Formula, Symmetry, Theory, Remark, Magnetization M [μB/atom]
SmCuO₃, No. 62, r2SCAN, 4f moments left out, 0.0
La2Bi4O6Te3, C2/m, r²SCAN+D4, -, 0.0
BaSiOSe₂, No. 4, PBE, -, 0.0
TlSc(SO4)2, P-3m1, r2SCAN, -, 0.0
Fe₅Rh₃, No. 229, PBE, -, 2.2
CsCaAlF₆, No. 216, r²SCAN0, -, 0.0
RbKLaSbO₅, No. 129, r2SCAN, -, 0.0
Re₂O(PO₄)₂F, No. 5, r2SCAN, -, 0.0
Gd₆ZnAl, No. 123, PBE, -, 0.0
TiNbTe₄, No. 156, r²SCAN+rVV10, -, 0.2
Hf₂SnO₆, No. 14, r2SCAN, -, 0.0
NbWOsB, Cmc21, r2SCAN, -, 0.0